Task: estimate the DFT-PBEsol result for the (112̄0) facet of CuPt-ordered InGaP₂ (space group No. 160) (4.1-Å-thick slab).
Answer: electron affinity χ 3.71 eV